Compound; Space group; Case; Theory; Remark; Result; experimental value
ScIn3Te6; R3, #146; -; GGA-PBEsol; -; "elastic constant C44 9.57 GPa; Poisson's ratio (Hill average) 0.390; longitudinal speed of sound in a polycrystal 3.255 km/s; transverse speed of sound in a polycrystal 1.380 km/s; elastic Debye temperature 147.2 K"; -
CdInSbSe; R3m, #160; -; PET-OMAD-S (machine-learned potential); -; "elastic constant C44 16.84 GPa; Poisson's ratio (Hill average) 0.309; longitudinal speed of sound in a polycrystal 3.506 km/s; transverse speed of sound in a polycrystal 1.843 km/s; elastic Debye temperature 194.3 K"; -
CaRuSi2; P4/mmm, #123; -; PET-OMAD-S (machine-learned potential); -; "elastic constant C44 72.95 GPa; Poisson's ratio (Hill average) 0.268; longitudinal speed of sound in a polycrystal 6.151 km/s; transverse speed of sound in a polycrystal 3.466 km/s; elastic Debye temperature 455.9 K"; -
Ga5N4P; R3m; -; PET-MAD-S 1.6 (machine-learned potential); -; "elastic constant C44 74.00 GPa; Poisson's ratio (Hill average) 0.278; Vickers hardness (empirical estimate) 12.06 GPa; longitudinal speed of sound in a polycrystal 6.790 km/s; transverse speed of sound in a polycrystal 3.766 km/s; elastic Debye temperature 533.3 K"; -
Na2InRhCl6; R3, #146; -; PET-OMat-S+D3(BJ) (machine-learned potential); -; "elastic constant C44 6.96 GPa; Poisson's ratio (Hill average) 0.284; longitudinal speed of sound in a polycrystal 3.075 km/s; transverse speed of sound in a polycrystal 1.688 km/s; elastic Debye temperature 192.8 K"; -
TiWSi2C4; P3m1; -; PET-OMAD-S (machine-learned potential); -; "elastic constant C44 34.70 GPa; Poisson's ratio (Hill average) 0.346; longitudinal speed of sound in a polycrystal 7.029 km/s; transverse speed of sound in a polycrystal 3.414 km/s; elastic Debye temperature 505.4 K"; -
BiPO4; I41/a; -; PET-OMAD-S (machine-learned potential); -; "elastic constant C44 38.95 GPa; Poisson's ratio (Hill average) 0.380; longitudinal speed of sound in a polycrystal 5.169 km/s; transverse speed of sound in a polycrystal 2.272 km/s; elastic Debye temperature 336.3 K"; -
AgHg2InTe4; I-42m, #121; -; PET-MAD-S 1.6 (machine-learned potential); -; "elastic constant C44 14.14 GPa; highest zone-centre vibration of the computed cell 156.8 cm⁻¹; Poisson's ratio (Hill average) 0.395; longitudinal speed of sound in a polycrystal 2.777 km/s; transverse speed of sound in a polycrystal 1.157 km/s; elastic Debye temperature 119.3 K"; -
AgLi2LaP2; P-3m1, #164; -; LDA; -; "elastic constant C44 32.36 GPa; Poisson's ratio (Hill average) 0.341; longitudinal speed of sound in a polycrystal 4.590 km/s; transverse speed of sound in a polycrystal 2.255 km/s; elastic Debye temperature 293.8 K"; -
SrMg2InAl; I4mm, #107; -; PET-OMAD-S (machine-learned potential); -; "elastic constant C44 29.81 GPa; Poisson's ratio (Hill average) 0.327"; -
CdSnAsSb; R3m; -; PET-OMat-S (machine-learned potential); -; "elastic constant C44 9.13 GPa; Poisson's ratio (Hill average) 0.325; longitudinal speed of sound in a polycrystal 3.236 km/s; transverse speed of sound in a polycrystal 1.647 km/s; elastic Debye temperature 171.3 K"; -
Sn2Ge3S2Se3; R3m, #160; -; MACE-MPA-0 (machine-learned potential); doubtful: the cell is unstable against strain in DFT; "elastic constant C44 15.84 GPa; Poisson's ratio (Hill average) 0.304; longitudinal speed of sound in a polycrystal 2.971 km/s; transverse speed of sound in a polycrystal 1.577 km/s; elastic Debye temperature 180.6 K"; -
Sn7S5Se2; R-3m, #166; -; PET-OMAD-S (machine-learned potential); -; "elastic constant C44 46.21 GPa; Poisson's ratio (Hill average) 0.316; longitudinal speed of sound in a polycrystal 4.016 km/s; transverse speed of sound in a polycrystal 2.083 km/s; elastic Debye temperature 239.4 K"; -
InGa5Sb6; P-4m2, #115; -; PET-MAD-S 1.6 (machine-learned potential); -; "elastic constant C44 34.77 GPa; Poisson's ratio (Hill average) 0.260; Vickers hardness (empirical estimate) 4.043 GPa; longitudinal speed of sound in a polycrystal 3.866 km/s; transverse speed of sound in a polycrystal 2.201 km/s; elastic Debye temperature 234.7 K"; -
MgYCu2; P63/mmc; -; PET-OMat-S (machine-learned potential); -; "elastic constant C44 25.29 GPa; Poisson's ratio (Hill average) 0.344; longitudinal speed of sound in a polycrystal 4.287 km/s; transverse speed of sound in a polycrystal 2.093 km/s; elastic Debye temperature 263.9 K"; -
TiNb2C2; R-3m, #166; -; MACE-MPA-0 (machine-learned potential); -; "elastic constant C44 78.16 GPa; Poisson's ratio (Hill average) 0.319; longitudinal speed of sound in a polycrystal 7.815 km/s; transverse speed of sound in a polycrystal 4.029 km/s; elastic Debye temperature 579.5 K"; -
Ni2InSn; P6_3/mmc, #194; -; PET-OMat-S (machine-learned potential); -; "elastic constant C44 43.19 GPa; Poisson's ratio (Hill average) 0.323; longitudinal speed of sound in a polycrystal 4.341 km/s; transverse speed of sound in a polycrystal 2.221 km/s; elastic Debye temperature 291.4 K"; -
Zn5S2Te3; I-4m2, #119; -; PET-OMAD-S (machine-learned potential); -; "elastic constant C44 34.99 GPa; Poisson's ratio (Hill average) 0.299; longitudinal speed of sound in a polycrystal 4.160 km/s; transverse speed of sound in a polycrystal 2.227 km/s; elastic Debye temperature 255.9 K"; -
RbBiSeTe; R3m, #160; -; PET-MAD-S 1.6 (machine-learned potential); -; "elastic constant C44 19.44 GPa; Poisson's ratio (Hill average) 0.271; longitudinal speed of sound in a polycrystal 2.941 km/s; transverse speed of sound in a polycrystal 1.649 km/s; elastic Debye temperature 165.8 K"; -
CaO; P6_3/mmc, #194; -; PET-OMAD-S (machine-learned potential); -; "elastic constant C44 61.29 GPa; Poisson's ratio (Hill average) 0.328"; CaO (Fm-3m): Poisson's ratio = 0.21 (300 K, isotropic average from elastic moduli)
Pb2Sn2S3Se; R-3m; -; PET-OMAD-S (machine-learned potential); -; "elastic constant C44 45.69 GPa; Poisson's ratio (Hill average) 0.299; longitudinal speed of sound in a polycrystal 3.551 km/s; transverse speed of sound in a polycrystal 1.901 km/s; elastic Debye temperature 215.2 K"; -
MgCdZn4S6; P3m1, #156; -; PET-OMAD-S (machine-learned potential); -; "elastic constant C44 20.91 GPa; Poisson's ratio (Hill average) 0.332; longitudinal speed of sound in a polycrystal 5.104 km/s; transverse speed of sound in a polycrystal 2.559 km/s; elastic Debye temperature 311.6 K"; -
MgHg2STe2; P3m1, #156; -; PET-OMat-S (machine-learned potential); -; "elastic constant C44 11.97 GPa; Poisson's ratio (Hill average) 0.334; longitudinal speed of sound in a polycrystal 3.020 km/s; transverse speed of sound in a polycrystal 1.509 km/s; elastic Debye temperature 158.5 K"; -
LaNi2Sn; R-3m, #166; -; SevenNet-l3i5 (machine-learned potential); -; "elastic constant C44 22.50 GPa; Poisson's ratio (Hill average) 0.352; longitudinal speed of sound in a polycrystal 4.020 km/s; transverse speed of sound in a polycrystal 1.922 km/s; elastic Debye temperature 236.6 K"; -
In2Ga2N3Sb; R3m, #160; -; PET-OMAD-S (machine-learned potential); -; "elastic constant C44 23.28 GPa; Poisson's ratio (Hill average) 0.379; longitudinal speed of sound in a polycrystal 4.419 km/s; transverse speed of sound in a polycrystal 1.950 km/s; elastic Debye temperature 255.0 K"; -
RhCu2Zn4; I4/mmm, #139; -; PET-OMat-S (machine-learned potential); -; "elastic constant C44 74.38 GPa; Poisson's ratio (Hill average) 0.302; longitudinal speed of sound in a polycrystal 4.726 km/s; transverse speed of sound in a polycrystal 2.518 km/s; elastic Debye temperature 341.3 K"; -
TiMnRhPb; F-43m, #216; -; GGA-PBEsol; -; "elastic constant C44 82.39 GPa; Poisson's ratio (Hill average) 0.323; longitudinal speed of sound in a polycrystal 5.054 km/s; transverse speed of sound in a polycrystal 2.583 km/s; elastic Debye temperature 348.5 K"; -
YRhInAl4; P4/mmm; -; SevenNet-l3i5 (machine-learned potential); -; "elastic constant C44 42.79 GPa; Poisson's ratio (Hill average) 0.319; longitudinal speed of sound in a polycrystal 5.332 km/s; transverse speed of sound in a polycrystal 2.746 km/s; elastic Debye temperature 342.4 K"; -
In3P2Sb; I-4m2, #119; -; PET-OMAD-S (machine-learned potential); -; "elastic constant C44 31.37 GPa; Poisson's ratio (Hill average) 0.312; Vickers hardness (empirical estimate) 3.520 GPa; longitudinal speed of sound in a polycrystal 4.060 km/s; transverse speed of sound in a polycrystal 2.121 km/s; elastic Debye temperature 232.1 K"; -
Sc2NiPd; P4/mmm, #123; -; MACE-MPA-0 (machine-learned potential); -; "elastic constant C44 40.23 GPa; Poisson's ratio (Hill average) 0.330; longitudinal speed of sound in a polycrystal 5.033 km/s; transverse speed of sound in a polycrystal 2.538 km/s; elastic Debye temperature 329.5 K"; -
Ti4Ni3; P6/mmm, #191; -; PET-OMat-S (machine-learned potential); -; "elastic constant C44 40.29 GPa; Poisson's ratio (Hill average) 0.309; longitudinal speed of sound in a polycrystal 5.907 km/s; transverse speed of sound in a polycrystal 3.108 km/s; elastic Debye temperature 431.5 K"; -
YAu2; I4/mmm, #139; on the lattice of HfAu2; PET-OMAD-S (machine-learned potential); -; "elastic constant C44 78.57 GPa; Poisson's ratio (Hill average) 0.354"; -